[r²SCAN] AuGe2LaLi (I-4m2, No. 119): net moment = 0.0 μB per atom
[r²SCAN] FeNi12Ge3 (Im-3m): net moment = 0.4 μB per atom
[r²SCAN] HoCu4Be (P-6m2) (remark: 4f moments left out): net moment = 0.0 μB per atom
[r²SCAN] Ba3Sn2 (R-3, No. 148) (remark: the magnetic order is undecided): net moment = 0.1 μB per atom
[r²SCAN] Ba7O19W4 (C2/m, No. 12): net moment = 0.0 μB per atom
[rev-vdW-DF2] Br4I3STa3 (P3m1, No. 156): net moment = 0.0 μB per atom
[PBEsol] HfNi2Sb (P6_3/mmc, No. 194): net moment = 0.0 μB per atom
[r²SCAN] CScTa (P-3m1, No. 164): net moment = 0.0 μB per atom
[r2SCAN+rVV10] CaLi2O4Si (I-42m, No. 121): net moment = 0.0 μB per atom
[r²SCAN] B32BiC16La16Pd31 (I-42m, No. 121): net moment = 0.0 μB per atom
[HSEsol] Cs16Cu15NaSe16 (C2/m, No. 12): net moment = 0.0 μB per atom
[r²SCAN] Ag4In3 (I4/mmm, No. 139): net moment = 0.0 μB per atom
[HSE06] N2SiSr (P2_1/c, No. 14): net moment = 0.0 μB per atom
[r2SCAN+rVV10] CoIn24S36Si11 (P1, No. 1) (remark: the magnetic order is undecided): net moment = 0.0 μB per atom
[r²SCAN] AgZnInTe3 (Cm): net moment = 0.0 μB per atom
[r²SCAN] Tb3CoO6 (Cmc21) (remark: 4f moments left out): net moment = 0.4 μB per atom
[r²SCAN] NNi2Ta4 (Fd-3m, No. 227): net moment = 0.0 μB per atom
[r2SCAN+rVV10] ZrNbSe4 (P2/m): net moment = 0.0 μB per atom
[r²SCAN] N4Ti3Zr (R-3m, No. 166): net moment = 0.0 μB per atom
[r2SCAN+rVV10] B2 YZn (Pm-3m, No. 221): net moment = 0.0 μB per atom
[HSE06] GeO6TeZn (P321, No. 150): net moment = 0.0 μB per atom
[r²SCAN] Hf2Ti3N4 (P-3m1): net moment = 0.0 μB per atom
[r2SCAN+rVV10] CuAl3As2Se2 (P-4m2): net moment = 0.0 μB per atom
[r²SCAN] Cl4CuNa3 (Pmn2_1, No. 31): net moment = 0.0 μB per atom
[r2SCAN+rVV10] K2Nb3F9 (C2/m): net moment = 0.0 μB per atom
[HSE06] K2Se3Sn (P2_1/c, No. 14): net moment = 0.0 μB per atom
[r2SCAN+U] Cu5FeO8 (P-1, No. 2): net moment = 0.3 μB per atom
[r2SCAN+rVV10] La2Pt3Si (Pmm2): net moment = 0.0 μB per atom
[r2SCAN+U] CoMgO12P4 (C2/c, No. 15): net moment = 0.0 μB per atom
[r²SCAN] TeV3 (Pm-3n, No. 223): net moment = 0.0 μB per atom
[r²SCAN] Al47MgSc16 (I4/mmm, No. 139): net moment = 0.0 μB per atom
[r²SCAN] GaNb4Ni (P4/mcc, No. 124): net moment = 0.0 μB per atom